Formula, Case, Functional, Remark, Initial-state O 1s binding-energy shift (relative to its element's mean in the defect-free film) [eV], Initial-state O 1s binding-energy shift (relative to the same atom without the defect) [eV]
InGaZnO4 in the amorphous phase, "O atom (bonded to 2 In, 1 Ga and 1 Zn; 3.39 Å from the defect) at interstitial H (charge -1; as a hydroxyl; nearest metals Zn at 2.6 Å, Ga at 2.7 Å, In at 2.7 Å, Zn at 2.8 Å and Ga at 2.8 Å)", r²SCAN, "not checked against measurements; a learned potential made the glass; metals trap two of the electrons, and in HSE06 such forms are almost never as stable as charge +1; without the cell's charged background, about 0.2 eV higher per unit of positive charge; with the core hole its sign may differ", 0.65, -0.12